Calculated properties

single gas-phase pair of neutral Li and Te atoms, lowest electronic state found, relative to the separated-atom limit | scalar-relativistic ωB97M-V (remark: not checked against measurements) | interaction energy (0.1 Å apart): 10379.4 eV | interaction energy (0.125 Å apart): 7170.9 eV | interaction energy (0.15 Å apart): 5240.9 eV | interaction energy (0.2 Å apart): 3121.0 eV | interaction energy (0.25 Å apart): 1991.6 eV | interaction energy (0.3 Å apart): 1321.2 eV